Calculated properties

Within r²SCAN, hexagonal CeRh₃B₂ (cerium rhodium boride) (No. 191) is found to have a saturation magnetisation μ_0M_s of 0.14 T and a Fermi-level spin polarization of 7 %. As measured, it has a saturation moment per atom of 0.0617 μB (magnetization).

orthorhombic GdY₃V₄O₁₆ (gadolinium yttrium vanadium oxide) (No. 21) was studied in r²SCAN, where its V 3d orbital occupancy per atom equals 2.9, its occupied V 3d band centre relative to the VBM equals -3.00 eV, its O 2p orbital occupancy per atom equals 4.8 and its occupied O 2p band centre relative to the VBM equals -1.93 eV.